Calculated properties

formula  case  method  remark  integrated IR absorption intensity per cell, polarised along the surface normal [km/mol]
α-cristobalite SiO2(101) with a single-silanol density of 4.9 nm⁻²  band of the umbrella of CH3 bonded to N (2 modes per cell) at the reacting site after the step O-Hf(C5H5)(NMe2)2* → O-HfH(C5H5)(NMe2)* + MeN=CH2 (earlier: HfCp(NMe2)3 binds at O-H and loses NMe2 as HNMe2), A_cell = 1.6 nm²  rev-vdW-DF2  not checked against measurements; the product may have lower forms  0.7
Si(001)-(2×1):H surface  band of the Ge-H stretch of GeH2 bonded to two Si (the lower in wavenumber of 2 such; one mode per cell) at the reacting site before the step H* + H* → H2(g) (with one atom from each of two neighbouring top atoms that aren't dimerised (SiH-H and GeH-H); each site atom also has an outer H), A_cell = 2.4 nm²  r2SCAN+rVV10  not checked against measurements; this method's intensities are noisy on Si and Ge, and weak ones by twofold or more  8.1